Calculated properties

| Compound | Space group | System | Method | Remark | Result | lab value |
|---|---|---|---|---|---|---|
| HfTaCN | P1, no. 1 | - | DFT-PBEsol | - | a-axis lattice constant 3.099 Å; b 5.389 Å; lattice constant c 8.210 Å | - |
| MgO | Pm-3n | (001) surface, 9.4 Å film | revTPSS | - | conduction band minimum below the vacuum level 3.43 eV | MgO (Fm-3m): electron affinity = 1 eV |
| indium gallium aluminum phosphide InGaAlP3 | P3m1, no. 156 | (11-20) facet, 4.0 Å film | DFT-PBEsol | - | specific surface energy 0.65 J/m2 | - |
| Hf4NbN5 | R-3m | - | DFT (LDA) | doubtful: it includes the strain energy of another functional's geometry | formation enthalpy -2.25 eV/atom | - |
| sodium copper fluoride Na2CuF4 | P2_1/c, no. 14 | neutral vacant F site (Va_F) (3-fold site), 28-atom cell | DFT-PBEsol | - | greatest distance moved by any host atom 0.489 Å | - |
| InGaAsSb (11-20) | P3m1, no. 156 | 6.4 Å film | DFT (LDA) | - | E_vac − E_VBM 5.10 eV | - |
| Nb4AsP3 | P1 | - | DFT-PBEsol | doubtful: it includes the strain energy of another functional's geometry | ΔH_mix relative to NbP (I41md) and NbAs (I41md) 11.17 meV atom⁻¹ | - |
| TiSn3S4Te2Se2 | Cm, no. 8 | - | DFT-PBEsol | - | average DOS within approximately ±0.4 eV of the Fermi level 0.303 states/eV per atom; ΔH_mix relative to TiSn3S4Te4 (R3m) and TiSn3S4Se4 (R3m) -11.23 meV atom⁻¹ | - |
| stannite-type Cu2HgGeS4 | - | neutral vacant S site (Va_S), under +1.5% of biaxial strain in the (001) plane, 32-atom cell, from the pure elements | MACE-MPA-0+D3(BJ) (machine-learned potential) | - | E_f 1.84 eV | - |
| Ge3Si3N8 | C2, no. 5 | neutral interstitial Si (Si_i), 28-atom cell, from the pure elements | optB88-vdW | doubtful: it includes the strain energy of another functional's geometry | E_f 7.07 eV | - |
| B2AlSb3 | Cm, no. 8 | Ge-on-B substitution (Ge_B), 1 in 10 | DFT (LDA) | - | computed ε(lowest unoccupied) − ε(highest occupied) 0.000 eV | - |
| cesium magnesium chloride CsMgCl3 | - | film, in (11-20) orientation,, about 7 Å thick (on the ordered crystal's own axes), with H for the outermost Cl | PBE0@PBE | - | computed smallest direct gap 5.895 eV | - |
| Si7Ge | P-43m | - | WC | - | polycrystalline transverse sound velocity 4.669 km/s; Debye temperature from elastic constants 560.5 K | - |
| Si8C7Ge | Pm, no. 6 | As-on-C substitution (As_C) (site 5 of 7), 7.14% As | DFT-PBE | - | average DOS within approximately ±0.4 eV of the Fermi level 0.112 states/eV per atom | - |
| Ir-Cu compound IrCu | P-6m2, no. 187 | (11-20) facet, 4.0 Å film | DFT-PBEsol | - | work function φ 4.60 eV | - |
| Si9C8As | R3m, no. 160 | far pair | GFN1-xTB (tight binding) | - | energy change ΔE on forming the pair from isolated defects -0.510 eV | - |
| tetragonal YBa2Cu3O6 (101) | - | 11.1 Å film | DFT-PBE | - | ⟨d_NN⟩ 2.030 Å; geometric slab thickness excluding atomic radii 10.53 Å; min. internuclear distance 1.743 Å | - |
| Al5PAs3Sb (11-20) | R3m, no. 160 | 4.0 Å film | DFT (LDA) | - | specific surface energy 0.69 J/m2 | - |
| W-Mo compound WMo2 | Fmmm, no. 69 | (001) facet, 6.7 Å film | DFT-PBEsol | - | ⟨d_NN⟩ 2.656 Å; geometric slab thickness excluding atomic radii 4.287 Å; min. internuclear distance 2.656 Å | - |
| thorium osmium silicide ThOs2Si2 | I4/mmm, no. 139 | - | DFT (r2SCAN) | - | average DOS within approximately ±0.2 eV of the Fermi level 0.482 states/eV per atom | - |
| Si4Sn3Ge | Fmm2 | - | DFT-PBE | - | calculated density 4.293 g/cc; ⟨d_NN⟩ 2.509 Å; a-axis lattice constant 8.312 Å; b 8.425 Å; lattice constant c 11.96 Å; average distance from Ge to its 4 nearest neighbors 2.546 Å | - |
| InGaPAs | Cm | Si substituting for P (next to 3 Ga and 1 In), 1 in 8 | RPBE | - | computed largest energy gap near the Fermi level 0.225 eV; computed ε(lowest unoccupied) − ε(highest occupied) 0.000 eV | - |
| In2AlPSb2 (010) | Cm, no. 8 | 8.8 Å film | hybrid DFT (HSE06) | - | computed smallest direct gap 1.774 eV | - |
| Ag | Fm-3m | Au substituting for Ag, 1 in 27 | DFT-PBEsol | - | ΔE_sub -0.18 eV | - |